Within r2SCAN+rVV10//rev-vdW-DF2, deposition of solid Mo from gaseous MoCl4 and HCHO by MoCl4 + 2 HCHO → Mo + 2 CO + 4 HCl, with all other species gaseous (remark: this method missed its lab check, putting depositions too far uphill) is found to have a reaction energy (electronic) of 1.75 eV, a reaction free energy at 200 °C with each gas at 1 bar of -0.35 eV, a reaction free energy at 300 °C with each gas at 1 bar of -0.72 eV and a reaction free energy at 400 °C with each gas at 1 bar of -1.10 eV. Within HSE06-D3(BJ)//r2SCAN+rVV10, the etch step (*O)3SiH + HF(g) + NH3(g) → (*O)2SiHF + *OH + NH3(g) (HF breaking the Si-O back bond, with NH3 as the proton's relay) on α-cristobalite SiO2(101) with 4.9 Si-H per nm² (supercell cross-section 1.63 nm²) (remark: r2SCAN+rVV10 missed its lab check on barriers; a better way to the gas may need less; a higher saddle may lie on the way; the saddle covers only a later part of the step) is found to have an overall reaction barrier, taken as the greatest climb from any state to a later one on the energy profile including desorption of 1.05 eV. Within CCSD(T)//ωB97X-D3(BJ), gaseous CdH (name: cadmium monohydride) (remark: not checked against measurements) is found to have an IP_vert of 7.60 eV, an AIE of 7.58 eV, an EA_vert of 0.88 eV, an adiabatic electron affinity of 1.00 eV and a vertical detachment energy (VDE) of the anion of 1.09 eV. Within TASK on r2SCAN geometries, P63mc GaN containing 1.2×10²¹ cm⁻³ of Ge_N substitutional defects (2.78% of N sites) (periodic dopants in charge state q = 0, undoped lattice parameters from r2SCAN, w/o SOC) (remark: not checked against measurements; the valence band edge is ill-defined) is found to have a dopant-induced shift ΔE of the lowest-lying sublevel of the majority-spin valence-band edge of -0.137 eV, a spectral weight of the lowest component of the split valence band maximum in the majority-spin channel of 75 %, an energy of the second-lowest majority-spin VBM-derived level relative to the undoped VBM of 1.130 eV and a VBM spectral weight in the second lowest of its split levels (majority spin) of 18 %. Within DFT (r2SCAN), an ordered alloy formed by replacing 1 out of every 8 Al atoms with Zn in AlN (P6_3mc, No. 186) (wurtzite phase, neutral Al7ZnN8 cell with P3m1 symmetry, sheared on the (10-10) plane in the [-12-10] direction, all other stresses relaxed to zero) is found to have a change in volume when sheared to 1.4% strain of 0.0 %, a change in volume when sheared to 3.5% strain of 0.0 %, a change in volume when sheared to 7% strain of -0.2 %, a change in volume when sheared to 10.5% strain of -0.4 %, a change in volume when sheared to 14% strain of -0.8 % and a change in volume when sheared to 17.5% strain of -1.3 %. A C_O center in beta-Ga2O3 (C2/m, No. 12) (charge -1, at a 3-fold site of O, Cs symmetry, local vibrational mode: the highest of 2) was studied in PBEsol at r2SCAN's lattice (remark: its lab check passed, but had no case like this), where its ν_harm equals 880 cm-1. Ru(PF3)2 adspecies on the Al termination of RuAl(100) was studied in rev-vdW-DF2, where its Bader charge on the adsorbate (net) equals -2.06 e, its ΔΦ_ads at an area of 1.07 nm² per adsorbate equals 1.69 eV and its highest harmonic wavenumber of the adsorbate equals 836 cm-1. Within rev-vdW-DF2, the reaction Ru(chd)(CO)2* → Ru(CO)2* + chd* on Ru(0001) (chd: 1,3-cyclohexadiene) (remark: DFT didn't follow the whole path; the saddle is mainly another motion than the bond's breaking) is found to have a Ru-C separation at the saddle point for the dissociating bond of 2.59 angstrom, an abs(ν_imag) at the TS, rigid slab of 96 cm-1, a Q_ads^TS (Bader, net) of -0.71 e and a change in forward activation energy on including zero-point energy of -0.11 eV. An In atom (neighbours O at 2.08, 2.10, 2.13, 2.15 and 2.16 Å; nearest metal Zn at 2.94 Å; 4.05 Å from the defect) at interstitial H (charge 0; as H on metal; nearest metals Zn at 1.6 Å, In at 2.0 Å, Zn at 2.5 Å, Zn at 2.7 Å and Ga at 3.0 Å) in amorphous InGaZnO4 was studied in LAK on r2SCAN geometries (remark: a learned potential made the glass; the structure isn't a minimum in HSE06; the isotropic part lacks core polarization; this form is never the stable one in HSE06), where its isotropic part of the ¹¹⁵In hyperfine tensor equals -40.2 MHz, its smallest-magnitude principal value of the ¹¹⁵In hyperfine tensor equals -38.8 MHz, its ¹¹⁵In hyperfine coupling tensor principal component (intermediate in magnitude) equals -40.5 MHz and its ¹¹⁵In hyperfine coupling tensor principal component (largest in magnitude) equals -41.4 MHz. initially bare Ag(100), after adsorbing 9.0 Cl per nm² (1.33 nm² cell) was studied in RPBE//r2SCAN+rVV10 (remark: a rebuilt layer, which a real surface needn't reach; r2SCAN+rVV10 missed its lab check on level shifts), where its work function Φ equals 5.62 eV and its ΔΦ relative to the unmodified surface equals 1.57 eV. the gas-phase dissociative electron attachment e⁻ + Ir(C5Me5)(CO) → Ir(CO)⁻ + C5Me5 was studied in B2GP-PLYP-D3(BJ)//ωB97X-D3(BJ) (remark: not checked against measurements; a ground state's spin is unsure), where its 0 K thermochemical limit for the reaction equals 2.04 eV. polar orthorhombic (Pca21) HfO2 with Te on 6.25% of the cation sites (stress-free, one quasi-random Hf30Te2O64 cell, uniform polarization reversal with oxygen crossing the cation planes, through Pbcm) was studied in r2SCAN+rVV10, where its volume per cation site (TS) equals 32.85 Å³ and its theoretical band gap (at the transition state) equals 3.87 eV. An In atom (bonded to 5 O; 2.59 Å from the defect) at an O vacancy holding two H (charge +2; as one H on metal and a hydroxyl; the missing O was bonded to 4 In; nearest metals In at 1.9 Å, In at 2.2 Å, In at 2.3 Å, In at 2.5 Å and In at 3.7 Å) in amorphous In2O3 was studied in LAK on r2SCAN geometries (remark: such values missed their lab check, which had only other elements; a learned potential made the glass; the sign means little, as η is near 1), where its ¹¹⁵In NMR quadrupolar coupling parameter C_Q equals 259 MHz. SiI adspecies on the Si termination of CoSi2(111) was studied in RPBE//rev-vdW-DF2 (remark: the same calculation in rev-vdW-DF2 missed its lab check), where its formation energy relative to SiH4(g), HI(g) and H2(g) equals -1.22 eV. The etch step *Hf + *OH + HF(g) + HF(g) → *Hf-F + HF(g) + H2O(g) (HF turning OH into H2O, with a second HF as the proton's relay) on monoclinic HfO2(-111), hydroxylated (2.3 nm⁻² terminal OH, 2.3 nm⁻² bridging OH, 2.3 nm⁻² H2O) (1.31 nm^2 surface supercell) was studied in r2SCAN+rVV10 (remark: not checked against measurements; a barrierless path may exist; a better way to the gas may need less; a higher saddle may lie on the way; a lower path may exist; the saddle covers only a later part of the step), where its effective barrier including desorption, defined as the largest rise from any state to a later state equals 2.19 eV. the gas-phase dissociation SiEt(OMe)2⁻ → SiEt(OMe)⁻ + OCH3 was studied in ωB97M-V//ωB97X-D3(BJ) (remark: not checked against measurements), where its dissociation energy (T = 0 K) equals 4.37 eV.